Computed values

Al2SbAs (P-4m2), bromine-for-arsenic substitution, an ordered alloy
functional: HSE06 hybrid DFT
r_min(Br–Al), charge state q = +2: 2.78 Å
displacement of Br from the lattice site in charge state +2: 0.02 Å
r_min(Br–Al), charge state q = +1: 2.76 Å
displacement of Br from the lattice site in charge state +1: 0.02 Å